Computed values

compound; space group; case; functional; remark; ⁹¹Zr anisotropic hyperfine coupling constant b (A∥ = a + 2b) [MHz]
monoclinic zirconia; P2_1/c; La–Si complex (La_Zr–Si_Zr), charge 0, spin 1/2, about C1 symmetry, nucleus: Zr with 7 O at 2.08 to 2.27 Å, 2.27 Å from the atom with the most spin; PBEsol on HSE06 geometries; "a lower, rearranged state exists; the isotropic part lacks core polarization"; -0.20